Calculated properties

HSE06 on r2SCAN geometries predicts that Co_i at the undissociated 60° dislocation core in Si (space group Fd$\bar{3}$m, cubic) (Burgers vector 1/2⟨110⟩, line along ⟨110⟩, glide plane (111), core structure: glide set, with a 5/7 ring and its core atoms paired along the line, one defect per 15.4 Å of line) (remark: not checked against measurements) has a most stable charge state at the dislocation core with the Fermi level at mid-gap of 1 e, a most stable charge state in the bulk with the Fermi level at mid-gap of 1 e and a Fermi level above the bulk VBM at which the defect in the bulk changes between charge states +1 and 0 of 1.13 eV.

PBEsol on r2SCAN geometries predicts that an extra Ga atom in amorphous Zn2SiO4 (Fermi level at mid-gap) (remark: not checked against measurements; a learned potential made the glass) has a lowest-energy charge state of 3 e.

HSE06 on r2SCAN geometries predicts that Si substituting for C at the C-core Lomer edge dislocation in SiC (space group F$\bar{4}$3m, cubic) (Burgers vector 1/2⟨110⟩, line along ⟨110⟩, glide plane (001), core structure: 5/7 ring, one defect per 12.3 Å of line) (remark: not checked against measurements; the crystal between the cell's cores is strongly sheared) has a most stable charge state at the dislocation core with the Fermi level at mid-gap of 0.00 e, a most stable charge state in the bulk with the Fermi level at mid-gap of 0.00 e, a charge transition level ε(+1/0) at the dislocation core, relative to the bulk VBM of 0.49 eV and a Fermi level above the bulk VBM at which the defect in the bulk changes between charge states +1 and 0 of 0.32 eV.

r2SCAN+rVV10 on r2SCAN geometries gives a single interstitial Ni atom in a-SrTiO$_3$ (Fermi energy at midgap) (remark: not checked against measurements; a learned potential made the glass) a lowest-energy charge state of 2 e.

DD-PBE0 on r2SCAN geometries predicts that a single interstitial Ag atom in a-In$_2$O$_3$ (Fermi energy at midgap) (remark: not checked against measurements; a learned potential made the glass) has a lowest-energy charge state of 2 e.

HSE06 on r2SCAN geometries predicts that an extra Ag atom in amorphous SiO2 with one OH group to six Si (Fermi level at mid-gap) (remark: not checked against measurements; the glass is a bond-switching model) has a lowest-energy charge state of 1 e.

PBEsol on r2SCAN geometries predicts that interstitial Mg in a-SiCN:H with 21 at.% H (Fermi energy at midgap) (remark: not checked against measurements; the glass is a bond-switching model; no lower charge was tried; the guest binds to a flaw of the glass in some cells) has a lowest-energy charge state of 0.00 e.

PBEsol on r2SCAN geometries gives interstitial Ni in amorphous SiOCN containing 11% H (Fermi energy at midgap) (remark: not checked against measurements; the glass is a bond-switching model) a lowest-energy charge state of 0.00 e.